First-principles data

TiNbVIr (space group F-43m), (110) surface, 8.7 Å film | HSE12s | calculated bandgap: 0.0 eV
Na3InSb2 (space group P21/c), Sn substituting for Sb (site 3 of 4), 1 in 16 | HSE06 | calculated maximum gap around the Fermi energy: 0.283 eV | calculated electronic gap between occupied and empty levels: 0.161 eV | total magnetic moment per cell: 1 Bohr magnetons | largest atomic spin magnetic moment: 0.272 Bohr magnetons
monoclinic GaRu4Zr3 (space group C2/m) | PBEsol | average DOS within approximately ±0.4 eV of the Fermi level: 0.399 states/eV per atom
In2IrSr, slab model of the (001) surface, about 8 Å thick | HSEsol (remark: doubtful: this k-mesh is coarse for a metal) | work function φ: 3.6 eV
TiCu2Al (space group Fm-3m), Ga substituting for Ti, 25% Ga | r2SCAN-L | average DOS within approximately ±0.4 eV of the Fermi level: 0.433 states/eV per atom
trigonal CuNiSb2(10-10) slab (space group P-3m1), 14.0 Å film | LDA | average DOS within approximately ±0.2 eV of the Fermi level: 0.400 states/eV per atom
monoclinic Cr5NaSe8 (space group C2/m) | PBEsol (remark: doubtful: it relaxed to a cell whose proportions differ from the given one's by over 8%) | largest atomic spin magnetic moment: 2.934 Bohr magnetons
orthorhombic AlGaNAs(110) slab (space group P2221), 3.6 Å film | HSEsol | calculated bandgap: 3.0 eV
CuPt-ordered GaP0.5As0.5(11-20) slab, 3.9 Å film | HSEsol | calculated bandgap: 2.4 eV [experiment: bulk GaP0.5As0.5 (alloy, F-43m): band gap = 2.05 eV]
tetragonal Au6CaGe2 (space group P4/mmm) | PBEsol | average DOS within approximately ±0.4 eV of the Fermi level: 0.311 states/eV per atom
monoclinic ordered Pt3Ge1.5Si0.5 (space group C2/m), neutral Pt vacancy defect (next to 3 Ge, 4 Pt and 2 Si), 30-atom cell, from the pure elements | LDA (remark: doubtful: it includes the strain energy of another functional's geometry) | E_form: 1.2 eV
trigonal ordered AlTe0.5Se0.5 (space group P3m1), Zn replacing Al (site 2 of 4), 1 in 16 | r2SCAN+D3(BJ) (remark: doubtful) | substitutional energy: 0.7 eV
monoclinic PdSr2Ge2 (space group C2/m), neutral Sr vacancy defect (11-fold site), 30-atom cell, from the pure elements | vdW-DF3-opt2 (remark: doubtful: it includes the strain energy of another functional's geometry) | E_form: 3.6 eV
monoclinic TlSrO2Br(010) slab (space group P21/m), 8.7 Å film | r2SCAN | CBM depth below vacuum: 3.3 eV
tetragonal ordered Mg0.5Zn0.5Zr2 (space group P4/mmm) | PBEsol | softest optical mode frequency at q = 0 (negative if unstable): 67.93 cm^-1
triclinic SnZnCu2SSe3 (space group P1), Pb replacing Sn, 1 in 4 | PBEsol | substitutional energy: 0.6 eV
tetragonal InCu2AuS4 (space group I-42m), neutral Cu vacancy defect, 32-atom cell, from the pure elements | r2SCAN | E_form: 1.7 eV
monoclinic NbBa2Li3N4(001) slab (space group C2/c), 4.8 Å film | optB88-vdW | calculated bandgap: 1.3 eV
cubic VKCl6(110) slab (space group F-43m), 13.6 Å film | HISS | ionization energy: 8.7 eV
Rb4IrO4 (space group I4/m), (100) surface, 12.2 Å film | HSE06 (remark: not the ground state) | ionization energy: 2.1 eV
trigonal Co2BaF6(11-20) slab (space group P-31m), 10.6 Å film | HSE06 | CBM depth below vacuum: 1.9 eV
Ag3Cu4 (space group P1), neutral Ag vacancy (next to 5 Ag and 7 Cu), 35-atom cell | r2SCAN | average DOS within approximately ±0.4 eV of the Fermi level: 0.285 states/eV per atom
trigonal InAuSb (space group P3m1) | mBEEF | average DOS within approximately ±0.4 eV of the Fermi level: 0.492 states/eV per atom
B1 CdSe, Na replacing Cd, 1 in 16 | r2SCAN (remark: doubtful: a label or description may not fit the structure that was computed) | mean dopant-site bond length (CN = 6): 2.948 Å